Calculated properties

1. ZnKRb₂Br₅ in I4/mcm, no. 140: r2SCAN+rVV10 mean Bader charge on rubidium atoms 0.84 e, mean Bader charge on potassium atoms 0.89 e, mean Bader charge on zinc atoms 1.01 e, mean Bader charge on bromine atoms -0.72 e
2. NaSn2Sb2 in R-3m: r2SCAN+rVV10 mean Bader charge on sodium atoms 0.83 e, mean Bader charge on tin atoms 0.29 e, mean Bader charge on antimony atoms -0.70 e
3. La4Ru3 in C2/m: r2SCAN mean Bader charge on lanthanum atoms 1.01 e, mean Bader charge on ruthenium atoms -1.35 e
4. RhBaSi₂ in Cmcm, no. 63: r2SCAN mean Bader charge on barium atoms 1.20 e, mean Bader charge on rhodium atoms -1.37 e, mean Bader charge on silicon atoms 0.09 e
5. PtRh₂Zr in P4/mmm, no. 123: r2SCAN mean Bader charge on zirconium atoms 1.82 e, mean Bader charge on rhodium atoms -0.46 e, mean Bader charge on platinum atoms -0.90 e
6. Hg₃MgTe₄ in Pmn2₁, no. 31: r2SCAN+rVV10 mean Bader charge on magnesium atoms 1.59 e, mean Bader charge on mercury atoms 0.19 e, mean Bader charge on tellurium atoms -0.54 e
7. C7H7BO3 in C2/c: r2SCAN+rVV10 mean Bader charge on carbon atoms 0.02 e, mean Bader charge on hydrogen atoms 0.23 e, mean Bader charge on boron atoms 2.30 e, mean Bader charge on oxygen atoms -1.37 e
8. Ag₆Ca₂P₅ in I4/mmm, no. 139: r2SCAN mean Bader charge on calcium atoms 1.47 e, mean Bader charge on silver atoms 0.10 e, mean Bader charge on phosphorus atoms -0.72 e
9. AlCa in Pbcm, no. 57: r2SCAN mean Bader charge on calcium atoms 1.27 e, mean Bader charge on aluminum atoms -1.27 e
10. Nb₂ZrHfGe₂ in I4mm, no. 107: r2SCAN mean Bader charge on hafnium atoms 1.37 e, mean Bader charge on zirconium atoms 1.38 e, mean Bader charge on niobium atoms 0.37 e, mean Bader charge on germanium atoms -1.75 e
11. MnCaOSe in Pca2₁, no. 29: r2SCAN mean Bader charge on calcium atoms 1.52 e, mean Bader charge on manganese atoms 1.34 e, mean Bader charge on oxygen atoms -1.42 e, mean Bader charge on selenium atoms -1.44 e
12. ScAgSrTe₃ in Pnma, no. 62: r2SCAN+rVV10 mean Bader charge on silver atoms 0.00 e, mean Bader charge on strontium atoms 1.48 e, mean Bader charge on scandium atoms 1.70 e, mean Bader charge on tellurium atoms -1.06 e
13. C₁₄H₁₀Br₂CoN₂S₂ in P2/c, no. 13: r2SCAN+rVV10 mean Bader charge on nitrogen atoms -1.33 e, mean Bader charge on hydrogen atoms 0.09 e, mean Bader charge on cobalt atoms 1.13 e, mean Bader charge on carbon atoms 0.08 e, mean Bader charge on sulfur atoms 0.37 e, mean Bader charge on bromine atoms -0.62 e
14. Pb2Cm2O7 in Fd-3m: r2SCAN mean Bader charge on lead atoms 2.13 e, Bader partial charge averaged over Cm sites 2.17 e, mean Bader charge on oxygen atoms -1.23 e
15. FeCu₂Ba₂F₁₂ in P1̄, no. 2: r2SCAN+U mean Bader charge on barium atoms 1.77 e, mean Bader charge on copper atoms 1.60 e, mean Bader charge on iron atoms 2.15 e, mean Bader charge on fluorine atoms -0.74 e
16. SrAu2Te2 in I41/amd: r2SCAN+rVV10 mean Bader charge on strontium atoms 1.51 e, mean Bader charge on gold atoms -0.24 e, mean Bader charge on tellurium atoms -0.52 e
17. HfMnRh2 in P4/mmm: r2SCAN mean Bader charge on hafnium atoms 1.69 e, mean Bader charge on manganese atoms 0.71 e, mean Bader charge on rhodium atoms -1.20 e
18. Bi₂ZnRb₂Cs₂ in R3̄m, no. 166: r2SCAN+rVV10 mean Bader charge on cesium atoms 0.68 e, mean Bader charge on rubidium atoms 0.73 e, mean Bader charge on zinc atoms -0.16 e, mean Bader charge on bismuth atoms -1.33 e
19. C16H13BrO in P-1: r2SCAN+rVV10 mean Bader charge on carbon atoms 0.03 e, mean Bader charge on hydrogen atoms 0.06 e, mean Bader charge on oxygen atoms -1.19 e, mean Bader charge on bromine atoms -0.11 e
20. AlGa₄Mg₅ in P4/mmm, no. 123: r2SCAN mean Bader charge on magnesium atoms 1.51 e, mean Bader charge on gallium atoms -1.52 e, mean Bader charge on aluminum atoms -1.49 e
21. CsAuI6 in P-1: r2SCAN+rVV10 mean Bader charge on cesium atoms 0.83 e, mean Bader charge on gold atoms 0.12 e, mean Bader charge on iodine atoms -0.16 e
22. Ga₅Ni₂Ca in Immm, no. 71: r2SCAN mean Bader charge on calcium atoms 1.41 e, mean Bader charge on nickel atoms -0.72 e, mean Bader charge on gallium atoms 0.01 e
23. Au₅Cu in Amm2, no. 38: r2SCAN mean Bader charge on copper atoms 0.40 e, mean Bader charge on gold atoms -0.08 e
24. MnAg₂SiSe₄ in Pmn2₁, no. 31: r2SCAN+rVV10 mean Bader charge on silver atoms 0.34 e, mean Bader charge on manganese atoms 1.14 e, mean Bader charge on silicon atoms 2.21 e, mean Bader charge on selenium atoms -1.01 e
25. Zn₃AuSr in I4mm, no. 107: r2SCAN mean Bader charge on strontium atoms 1.42 e, mean Bader charge on gold atoms -1.16 e, mean Bader charge on zinc atoms -0.09 e
26. FeCa₂O₄ in I4/mmm, no. 139: r2SCAN+U mean Bader charge on calcium atoms 1.60 e, mean Bader charge on iron atoms 1.97 e, mean Bader charge on oxygen atoms -1.29 e
27. HgCd3Se4 in Pmn21: r2SCAN+rVV10 mean Bader charge on mercury atoms 0.45 e, mean Bader charge on cadmium atoms 0.81 e, mean Bader charge on selenium atoms -0.72 e
28. Nb2(PO4)3 in C2/c: r2SCAN mean Bader charge on niobium atoms 2.87 e, mean Bader charge on phosphorus atoms 3.92 e, mean Bader charge on oxygen atoms -1.46 e
29. RbAuPSeS2 in C2/m: r2SCAN+rVV10 mean Bader charge on rubidium atoms 0.83 e, mean Bader charge on gold atoms 0.11 e, mean Bader charge on phosphorus atoms 0.85 e, mean Bader charge on selenium atoms -0.51 e, mean Bader charge on sulfur atoms -0.64 e
30. Zr₅CaBa₄O₁₅ in I4̄2m, no. 121: r2SCAN mean Bader charge on barium atoms 1.57 e, mean Bader charge on calcium atoms 1.65 e, mean Bader charge on zirconium atoms 2.64 e, mean Bader charge on oxygen atoms -1.41 e
31. Sn₅F₁₂ in P2₁/c, no. 14: r2SCAN mean Bader charge on tin atoms 1.87 e, mean Bader charge on fluorine atoms -0.78 e
32. Ga₈Ru₃Y₃ in Immm, no. 71: r2SCAN mean Bader charge on yttrium atoms 1.66 e, mean Bader charge on ruthenium atoms -0.92 e, mean Bader charge on gallium atoms -0.28 e